According to DFT-r2SCAN, ZnMg3S4 [Fmm2] has a volume of 21.8 Å3/atom.

At the DFT-PBEsol level, Sc5SbP3Se [Cm] shows a volume of 19.7 Å3/atom.